DFT results

## one Al adatom on strained Co(0001) (εxx = εyy = +1.5%)
r2SCAN+rVV10 results
remark: not checked against measurements
Ed (hopping, easiest direction): 0.153 eV

## isolated Al adatom on Zn(0001)
RPBE results
remark: the same calculation in r2SCAN+rVV10 missed its lab check on barriers; the search for paths was incomplete; a saddle lies slightly off the traced path
Ed (hopping, easiest direction): 0.019 eV
surface exchange barrier: 0.406 eV

## a single Au adatom on monolayer h-BN under 3% of biaxial tension
rev-vdW-DF2 results
remark: the same calculation in r2SCAN+rVV10 missed its lab check on barriers
Ed (hopping, easiest direction): 0.034 eV

## lone Pt adatom on 3% biaxially compressed W(110)
r2SCAN+rVV10 results
remark: not checked against measurements
Ed (hopping, easiest direction): 0.693 eV

## single Na adatom on Si(100)-(2×1):H (1 H per Si dimer atom)
r2SCAN+rVV10 in VASP results
remark: this method missed its lab check on barriers; may depend on the cell and k-mesh
Ed (hopping, easiest direction): 0.071 eV

## isolated H adatom on Nb(100)
RPBE results
remark: the same calculation in r2SCAN+rVV10 missed its lab check on barriers
Ed (hopping, easiest direction): 0.279 eV

## one adsorbed Na atom on the bare (10-10) surface of AlN
DFT-PBEsol results
remark: the same calculation in r2SCAN+rVV10 missed its lab check on barriers
Ed (hopping, easiest direction): 0.063 eV
activation energy for adatom hopping in the second easiest direction: 0.724 eV

## W monomer on Cu(100) with a quarter of the first-layer atoms replaced by Zn
r2SCAN+rVV10 results
remark: not checked against measurements; the adatom is metastable, as it's lower once it enters or rearranges the surface; functionals disagree on its spin; the added element's arrangement is assumed
Ed (hopping, easiest direction): 0.741 eV
surface exchange barrier: 0.545 eV

## isolated B adatom on Ti(0001)
r2SCAN+rVV10 results
remark: this method missed its lab check on barriers; the adatom is metastable, as it's lower once it enters or rearranges the surface; the program warned about an electronic state
Ed (hopping, easiest direction): 0.206 eV

## isolated Zn adatom on Mo(100)
DFT-PBEsol results
remark: the same calculation in r2SCAN+rVV10 missed its lab check on barriers
Ed (hopping, easiest direction): 0.829 eV
activation energy for adatom hopping in the second easiest direction: 0.988 eV
surface exchange barrier: 1.315 eV

## a single P adatom on monolayer 1T-SnS2
HSE06//r2SCAN+rVV10 results
remark: the same calculation in r2SCAN+rVV10 missed its lab check on barriers
Ed (hopping, easiest direction): 0.302 eV

## a single Pb adatom on Pd(100)
r2SCAN+rVV10 results
remark: this method missed its lab check on barriers; the slab's magnetism may be an artefact
Ed (hopping, easiest direction): 0.692 eV
surface exchange barrier: 1.085 eV

## a single Nb adatom on Ta(110)
r2SCAN+rVV10 results
remark: this method missed its lab check on barriers; functionals disagree on its spin
Ed (hopping, easiest direction): 0.414 eV

## a single Cl adatom on bare RuO2(110)
rev-vdW-DF2 results
remark: the same calculation in r2SCAN+rVV10 missed its lab check on barriers
Ed (hopping, easiest direction): 0.457 eV

## single Cu adatom on one layer of pseudomorphic Ru on Pt(111)
DFT-PBEsol results
remark: not checked against measurements; the added element's arrangement is assumed
Ed (hopping, easiest direction): 0.195 eV

## isolated In adatom on Ag(100)
r2SCAN+rVV10 results
remark: this method missed its lab check on barriers
Ed (hopping, easiest direction): 0.338 eV
surface exchange barrier: 0.598 eV

## a single Ir adatom on Zr(0001)
RPBE results
remark: the same calculation in r2SCAN+rVV10 missed its lab check on barriers; the adatom is metastable, as it's lower once it enters or rearranges the surface; the program warned about an electronic state; the slab's magnetism may be an artefact
Ed (hopping, easiest direction): 0.382 eV

## Co monomer on Al(111) with a quarter of the first-layer atoms replaced by Ga
r2SCAN+rVV10 results
remark: not checked against measurements; the adatom is metastable, as it's lower once it enters or rearranges the surface; functionals disagree on its spin; the added element's arrangement is assumed
Ed (hopping, easiest direction): 0.154 eV
surface exchange barrier: 0.135 eV

## one palladium atom adsorbed on a 1T-phase HfS2 monolayer
DFT-PBEsol results
remark: the same calculation in r2SCAN+rVV10 missed its lab check on barriers
Ed (hopping, easiest direction): 0.830 eV

## single Bi atom on pristine α-Al2O3(0001)
DFT-PBEsol results
remark: the same calculation in r2SCAN+rVV10 missed its lab check on barriers
Ed (hopping, easiest direction): 0.401 eV

## one Ni atom adsorbed on two epitaxial Ni monolayers constrained to the in-plane lattice of their Ru(0001) substrate
RPBE results
remark: not checked against measurements; it's partly embedded in the top layer; the added element's arrangement is assumed
Ed (hopping, easiest direction): 0.354 eV
surface exchange barrier: 0.139 eV

## single Al adatom on a MoTe2 monolayer
HSE06//r2SCAN+rVV10 results
remark: the same calculation in r2SCAN+rVV10 missed its lab check on barriers
Ed (hopping, easiest direction): 0.274 eV

## single Ta adatom on diamond(111) passivated by one H per top-layer C atom
HSE06//r2SCAN+rVV10 results
remark: the same calculation in r2SCAN+rVV10 missed its lab check on barriers
Ed (hopping, easiest direction): 0.030 eV

## single Cr adatom on a WSe2 monolayer
HSE06//r2SCAN+rVV10 results
remark: the same calculation in r2SCAN+rVV10 missed its lab check on barriers
Ed (hopping, easiest direction): 0.059 eV

## isolated Ti adatom on Hf(0001)
r2SCAN+rVV10 results
remark: this method missed its lab check on barriers; the slab's magnetism may be an artefact
Ed (hopping, easiest direction): 0.125 eV